At the DFT-PBEsol level, NbZrO4 (P-4m2, #115) (-1.5% biaxial strain parallel to (110), zero out-of-plane strain) shows a density of states within about 0.2 eV of the Fermi level of 0.633 states/eV per atom.